Calculated properties

formula & space group & system & theory & remark & result \\
\hline
an As dangling bond (backed by one As, one Ga and one In) near the interface of Al2O3 on As-terminated In0.5Ga0.5As(001) & - & 1.4 Å into the In0.5Ga0.5As from interface 2, the lower As-terminated (001) face of In0.5Ga0.5As against Al2O3, total charge 0, reaction: among the atoms of As• + H2O, a step that breaks O-H and forms As-H & RPBE & one path at one site in one model; a more direct path may be much lower; not checked against measurements & relative energy of the transition state (zero: separated neutral dangling bond and H2O gas molecule) 0.05 eV \\
wurtzite AlN with O on 6.25% of the anion sites and compensating vacancies on 2.08% of the cation sites & - & stress-free, Al47N45O3 cell, single domain & r2SCAN+rVV10 & this method missed its lab check & piezo coefficient d33 5.4 pm/V; piezo coefficient d31 -2.3 pm/V; piezo coefficient d15 -2.8 pm/V; effective thin-film piezoelectric constant d33,f, clamped in plane, along c 4.04 pm/V \\
polar orthorhombic Hf0.5Zr0.5O2 (space group 29) with cation-site Y at 6.25% and compensating O vacancies on 1.56% of the O sublattice & - & Hf15Zr15Y2O63 SQS (one configuration), (001) film strained biaxially by 0%, collective polarization reversal, anions crossing the cation planes, Pbcm-mediated & DFT-PBEsol & the same calculation in r2SCAN+rVV10 missed its lab check; real films switch at far lower fields & intrinsic switching field from the maximum slope of the energy path, forward 17.7 MV/cm; intrinsic Ec from the steepest slope of the path (backward) 16.9 MV/cm \\
Y11Ni4In9 & Cmmm & relaxed using the r2SCAN functional, c the shortest axis and b the longest & r2SCAN + Boltzmann transport with a constant relaxation time & this method missed its lab check on Hall coefficients for a constant mean free path; the mean Hall coefficient's sign depends on the scattering that is assumed; so anisotropic that a polycrystal's value can lie far from the mean & low-field ordinary Hall constant at 295 K for a field applied along the a direction (positive if hole-like) -3.84 ×10⁻¹⁰ m³/C; ordinary RH (B ∥ b, B → 0, 295 K) -4.73 ×10⁻¹⁰ m³/C; low-field ordinary RH (295 K, H ∥ c) 5.75 ×10⁻¹⁰ m³/C; orientationally averaged weak-field ordinary Hall coefficient at 295 K -0.941 ×10⁻¹⁰ m³/C \\
RuCl + H⁺ + 2e⁻ channel in the electron ionization of gas-phase RuHCl & - & - & ωB97M-V//ωB97X-D3(BJ) & not checked against measurements; unsure, as CCSD(T) disagrees; a ground state's spin is unsure & thermodynamic energy threshold E_thr at 0 K 15.70 eV \\
amorphous In-Zn oxide (In:Zn = 2:1) & - & H atom (of a hydroxyl; nearest O at 0.991 and 1.77 Å; its O has In at 2.17 Å (which has 5 O), In at 2.19 Å (6 O)) at interstitial H (charge +1; as a hydroxyl; nearest metals In at 2.4 Å, In at 2.7 Å, In at 2.8 Å, In at 2.9 Å and In at 3.3 Å) & LAK on r2SCAN geometries & such values missed their lab check, which had only other elements; a learned potential made the glass & ²H quadrupole coupling constant C_Q 0.218 MHz; η (EFG) 0.10 \\
otherwise H-terminated Si(110) & - & band of the Si-Si stretch of SiH2 bonded to two Si (mixed with the Si-Si stretch of SiH3 bonded to Si; motion of the slab's own bonds; one mode per cell) at the reacting site before the step Si2H5* → SiH* + SiH4(g) (at two bonded surface atoms (Si-Si2H5 and Si-H)), cell area 1.3 nm² & rev-vdW-DF2 & less sure, as it couples to atoms that were held & vibrational frequency in the harmonic approximation 446 cm⁻¹ \\
SiH4 on acac-precovered Ir(111) (3.1 acac/nm²) & - & 1.61 nm² cell, acac: acetylacetonate & rev-vdW-DF2 & this method missed its lab check on clean surfaces; a pose with a barely broken bond is lower; an adsorbed state may be short-lived; it may split as it lands; the layer has a lower arrangement that the search missed; the search may have missed a lower arrangement of the layer & adsorption energy (negative values indicate binding) -0.21 eV \\
bare Ag(111) & - & ordered monolayer of the phosphonic acid C4H11O3P (R-PO(OH)2 → RPO3H* + ½ H2, R = butyl), 3.97 molecules per nm², 2 per cell & optB88-vdW on rev-vdW-DF2 geometries & not checked against measurements & reaction energy per molecule relative to the uncoated surface and gas-phase molecules (negative = favorable) -1.66 eV \\
w-BN with a 180° domain wall on (31-40) & - & IDB* domain wall, kink-to-kink distance 3½ cells, elementary step carried by the kinks already present & LDA on r2SCAN+rVV10 geometries & not checked against measurements & domain wall energy 964.3 mJ/m²; Ea for one-step motion of the whole domain wall, per unit area 475.0 mJ/m² \\
monoclinic ZrO2(-111), hydroxylated (4.5 bridging OH per nm²) & - & reaction O-H* + Hf(NMe2)4 → O-Hf(NMe2)3* + HNMe2 (Hf(NMe2)4 = tetrakis(dimethylamido)hafnium) at a full inhibitor layer of ethanol (bound by EtOH + OH* → C2H5O* + H2O; 4.5 per nm²), less one molecule per cell,, 1.33 nm² supercell & ωB97M-V//r2SCAN+rVV10 & not checked against measurements & ETS relative to the separated reactants -1.20 eV; surface reaction barrier starting from the adsorbed state 0.09 eV; ΔETS, inhibited minus uninhibited surface, each at its best site 1.44 eV; reaction energy with the products still adsorbed, referenced to the separated reactants -2.31 eV; reaction energy from the separated reactants to the separated products -1.40 eV \\
tricarbonyl(2,3-dimethylbutadiene)ruthenium adsorbed on Si0.5Ge0.5(100)-(2×1), with one H on each dimer atom & - & molecularly adsorbed at 0.82 per nm² & r2SCAN+rVV10 & one random arrangement of the alloy & Bader charge on the adsorbate (net, positive for electron loss) -0.04 e; adsorbate-induced shift of the vacuum level -0.25 eV \\
bixbyite yttrium sesquioxide & - & W substituting for Y, 8a site, CN = 6 (O), d_avg = 2.28 Å & DD-RSH-CAM & - & PL band width W(300 K) for hole capture by the +2 state 0.77 eV \\
a free-standing (11-20) film of 10 cation layers cut from wurtzite (P63mc) GaN & - & with 3 HF taken up on each face per 29 Å² cell & r2SCAN+rVV10 & not checked against measurements & surface excess stress parallel to the cell edge of length 5.19 Å (positive values indicate tension) -1.26 N/m; surface stress perpendicular to the 5.19 Å cell edge (tensile positive) -0.02 N/m; absolute in-plane shear surface stress parallel to the 5.19 Å cell edge 0.08 N/m \\
non-crystalline InGaZnO4 formed by cooling at 270 kelvin per picosecond & - & O atom (bonded to 1 Ga and 3 Zn; 3.07 Å from the defect) at an O vacancy (charge +2; the missing O was bonded to 1 In, 1 Ga and 2 Zn; nearest metals In at 2.2 Å, Ga at 2.4 Å, Zn at 2.4 Å, Zn at 2.5 Å and In at 3.6 Å) & HSE06 on r2SCAN geometries & such values missed their lab check; a learned potential made the glass; the sign means little, as η is near 1 & ¹⁷O quadrupole coupling C_Q (eQV_zz/h) -3.18 MHz \\
the reaction Al(CH3CH(CH2)CH3)2* + TiF4* → Al(CH3CH(CH2)CH3)2F* + TiF3* on Al-terminated Al3Ti(110) & - & - & RPBE//rev-vdW-DF2 & this method puts whole depositions too far uphill & reaction energy E_rxn, non-interacting separate adsorbates 0.62 eV \\